Simulation summary

reaction of the F⁻ anion with the silicon nitride model compound Si(NH$_2$)$_2$(OH)-N(SiH$_3$)$_2$ to break the Si–N bond under aqueous conditions, plus 3 explicit H2O, etchant conc. 1 M, proceeding associatively / PBE0-D3(BJ)/SMD//B3LYP-D4 (remark: this method missed its lab check) / free energy of the pre-reaction complex with respect to the isolated reactants at 25 °C: 11.0 kJ mol⁻¹ / free energy of the Si–F bond-forming transition state TS1 relative to the isolated reactants at 25 °C: 51.6 kJ mol⁻¹ / G$_{rel}$ of the intermediate (adduct, 25 °C, separated reactants as reference): 37.1 kJ mol⁻¹ / Gibbs free energy of TS2 (Si–N bond cleavage) relative to the separated reactants at 25 °C: 84.8 kJ mol⁻¹ / Gibbs free energy change from the separated reactants to the product complex at 25 °C: 7.7 kJ mol⁻¹